fluorite-type CuAl2 in Fm-3m, (100) surface, ending in half a plane of Cu over 2 Al by r2SCAN => work function φ 4.25 eV
(1 0 0)-oriented Cu$_{2}$HgGeTe$_{3}$S surface in Cm, monoclinic, a half layer of Hg termination above Cu$_{2}$Ge by r2SCAN+rVV10 => work function φ 4.64 eV